When the reaction O-H* + HfCp2Me2 → O-Hf(C5H5)2Me* + CH4 (HfCp2Me2 = bis(cyclopentadienyl)dimethylhafnium) at a full inhibitor layer of (dimethylamino)trimethylsilane (bound by SiMe3(NMe2) + H* → SiC3H9* + C2H7N; 2.8 per nm²) on non-crystalline SiO2 with 4.1 surface OH groups per square nanometer (1.45 nm² cell) is calculated with HSE06-D3(BJ)//r2SCAN+rVV10 (remark: not checked against measurements; from a constrained structure, not a true saddle; one patch of a glass that a learned potential made; the slab has a lower form; the true top may be higher), the energy of the transition state with respect to the separated reactants is 2.03 eV, the activation energy from the adsorbed state is 2.67 eV and the TS energy on the inhibited surface relative to that on the uninhibited surface, each at its best site is 2.87 eV. When a C atom (bonded to N and 2 C) of intact adsorbed aniline on clean (0001) surface of ruthenium (coverage 0.99 per nm²) is calculated with r2SCAN ΔSCF on r2SCAN+rVV10 geometries (remark: not checked against measurements), the core-level C 1s binding-energy shift (relative to C bonded to N and 2 C in gaseous aniline, after adding the adsorbate-free surface's work function) is -0.38 eV, the initial-state part of the C 1s shift (relative to C bonded to N and 2 C in gaseous aniline, after adding the adsorbate-free surface's work function) is 2.86 eV and the final-state (screening) part of the C 1s shift (relative to C bonded to N and 2 C in gaseous aniline, after adding the adsorbate-free surface's work function) is -3.24 eV. We ran ωB97M-V/SMD//B3LYP-D4 on the aqueous cleavage of the B-O bond of B(OH)2-OPO(OH)2 (a cluster model of borophosphosilicate glass) by water (3 further explicit waters, in pure water, associative path) (remark: this method missed its lab check; the change with temperature is unreliable) and found that its ΔG‡ at 80 °C (maximum rise in G from the reactants or any prior minimum) is 21.4 kJ/mol, its decadic logarithm of the Eyring–Polanyi rate per bond in s⁻¹ at 80 °C in neat water is 9.7, its ΔG‡ at 160 °C (maximum rise in G from the reactants or any prior minimum) is 33.5 kJ/mol and its decadic logarithm of the Eyring–Polanyi rate per bond in s⁻¹ at 160 °C in neat water is 8.9. We ran HSE06//r2SCAN+rVV10 on the reaction NH2(surface) + 1/2 Cl2(g) → Cl(surface) + 1/2 N2(g) + H2(g) on β-phase Si3N4(0001) with 6.0 nm⁻² NH2 and 6.0 nm⁻² NH, with 4.0 nm⁻² NH2 exchanged for Cl (1.50 nm² cell) (remark: not checked against measurements) and found that its average reaction energy from zero to this coverage is -0.27 eV. When a Zn atom (bonded to 4 O; 3.25 Å from the defect) at an O vacancy (charge 0; the missing O was bonded to 1 In, 1 Ga and 1 Zn; nearest metals Ga at 1.5 Å, Zn at 1.7 Å, In at 2.3 Å, Zn at 3.0 Å and Zn at 3.2 Å) in InGaZnO4 (amorphous, low density, 5.24 g/cm³) is calculated with r2SCAN (remark: not checked against measurements; a learned potential made the glass; the structure isn't a minimum in HSE06; with the core hole its sign may differ), the initial-state contribution to the Zn 1s binding energy shift from the average over Zn atoms in the defect-free film is -0.15 eV and the initial-state Zn 1s core-level binding energy shift relative to the same atom in the defect-free structure is 0.00 eV. When Y substituting for Hf at the 180° domain wall on (010) in ferroelectric orthorhombic (Pca2_1) Hf0.5Zr0.5O2 (with the tetragonal pattern kept and the polar layers in register, cations ordered in planes that alternate along c, at -2% biaxial strain across the polar axis, charge -1, defect at (0, 0, 0) of the non-polar parent's cell, one defect per 53 Å² of wall) is calculated with LDA on r2SCAN+rVV10 geometries (remark: not checked against measurements; the periodic cell distorts the wall's potential step; uncorrected for its images' field, which can attract the wall), the magnitude of the energy change of the defect from one domain to the other is 0.035 eV. We ran ωB97X-D3(BJ) on gaseous Zr(OiPr)3 (name: triisopropoxozirconium) and found that its ZPE is 8.023 eV. When H⁺ fragment ion production via e⁻ + CoHF2 → CoF2 + H⁺ + 2e⁻ in the gas phase is calculated with CCSD(T)//ωB97X-D3(BJ) (remark: not checked against measurements; spin-contaminated), the thermodynamic threshold (T = 0 K) is 14.91 eV. When an As dopant on a Sn site (AsSn) in rutile tin dioxide in #136 (charge +1, no free-carrier scattering, 1e20 defects/cm³, averaged over directions) is calculated with r2SCAN + T-matrix and Boltzmann transport (remark: this method missed its lab check on dopants that give free carriers; the defect's scattering is probably a little low), the κ_L at 200 K is 63.3 W m-1 K-1, the κ_L at 400 K is 29.5 W m-1 K-1 and the κ_L at 600 K is 19.2 W m-1 K-1. We ran rev-vdW-DF2 on CH3C(O)CHC(CH2)O* on NiSi(010) (Ni/Si termination, cell with b < a < c) (remark: this method missed its lab check) and found that its formation energy w.r.t. CH4(g) + H2O(g) + H2(g) is 2.98 eV. When an O atom (bonded to 1 Ga and 2 Zn; 2.69 Å from the defect) at an O vacancy holding one H (charge -1; as H on metal; the missing O was bonded to 3 Ga; nearest metals Ga at 1.5 Å, Ga at 1.7 Å, Ga at 2.1 Å, Ga at 3.2 Å and Ga at 3.4 Å) in a-GaZnO (Ga:Zn = 5:1) is calculated with HSE06 on r2SCAN geometries (remark: such values missed their lab check; a learned potential made the glass; metals trap two of the electrons, and in HSE06 such forms are almost never as stable as charge +1), the ¹⁷O quadrupolar coupling constant C_Q is 4.88 MHz. We ran HSE06 on a Ru dopant on a Hf site (RuHf) in monoclinic hafnia (charge +2, spin 1, about C1 symmetry, nucleus: O with 1 Ru at 2.11 Å, 3 Hf at 2.21 to 2.29 Å and 2 O at 2.38 to 2.39 Å, 2.11 Å from the atom with the most spin) and found that its p-orbital spin population in the atom's PAW sphere is -0.045 electrons.